Computed values

DFT (r2SCAN) gives CsZnBP2O8 [P-1] a Froehlich coupling parameter of the electron polaron of 3.80, an electron polaron stabilization energy of 171 meV, an electron-polaron mass m_pol of 1.3 m₀ and a mean energy of the longitudinal polar phonons of 43 meV.

r²SCAN+rVV10 and r²SCAN predicts that rhombohedral Sb2Se2S [R3m] has a Froehlich coupling parameter of the electron polaron of 0.561, an electron polaron stabilization energy of 12 meV, an electron-polaron mass m_pol of 0.25 m₀, a Fröhlich α (holes) of 0.900, a hole polaron stabilization energy of 20 meV and a hole effective mass including the polaron correction of 0.79 m₀.

DFT (r2SCAN) gives Sr2MgS3 [Pnma] a Froehlich coupling parameter of the electron polaron of 1.99, an electron polaron stabilization energy of 70 meV, an electron-polaron mass m_pol of 0.72 m₀, a Fröhlich α (holes) of 2.78, a hole polaron stabilization energy of 100 meV and a hole effective mass including the polaron correction of 1.9 m₀.

DFT (r2SCAN) predicts that rhombohedral lithium hexafluoroarsenate [R-3] has a Froehlich coupling parameter of the electron polaron of 4.97, an electron polaron stabilization energy of 332 meV, an electron-polaron mass m_pol of 4.6 m₀ and a mean energy of the longitudinal polar phonons of 62 meV.

DFT (r2SCAN) predicts that orthorhombic Mg2GaPN4 [Pmn21] has a Froehlich coupling parameter of the electron polaron of 0.801, an electron polaron stabilization energy of 76 meV, an electron-polaron mass m_pol of 0.38 m₀ and a mean energy of the longitudinal polar phonons of 94 meV.

DFT (r2SCAN) gives orthorhombic strontium thioaluminate [Cccm] a Froehlich coupling parameter of the electron polaron of 2.21, an electron polaron stabilization energy of 79 meV and a mean energy of the longitudinal polar phonons of 35 meV.

DFT (r2SCAN) gives Sr2ScSbO6 [C2/m] a Froehlich coupling parameter of the electron polaron of 2.37, an electron polaron stabilization energy of 161 meV, an electron-polaron mass m_pol of 0.97 m₀ and a mean energy of the longitudinal polar phonons of 66 meV.

r²SCAN+rVV10 and r²SCAN gives orthorhombic Ba3Sn2O7 [Cmmm] a Froehlich coupling parameter of the electron polaron of 1.86, an electron polaron stabilization energy of 97 meV, an electron-polaron mass m_pol of 0.47 m₀ and a mean energy of the longitudinal polar phonons of 51 meV.